DFT results

Task: estimate the r2SCAN+rVV10 result for monoclinic HfI6In2 in P21/c.
Answer: ΔE for I(s) release 1.09 eV atom⁻¹ and weight loss as iodine in the first decomposition step 56.4 %

Q: What does r2SCAN+rVV10 give for cubic Cs2I6Ti?
A: The ΔE for I(s) release is 0.70 eV atom⁻¹ and the weight loss as iodine in the first decomposition step is 11.8 %.